Computed values

monoclinic ZrO2 (P21/c), Ti on Zr's site next to interstitial O, charge +1, spin 1/2, about C1 symmetry by r2SCAN on HSE06 geometries => total spin population on the O atoms 1.03 electrons, total spin population on the Ti atoms -0.01 electrons, total spin population on the Zr atoms -0.02 electrons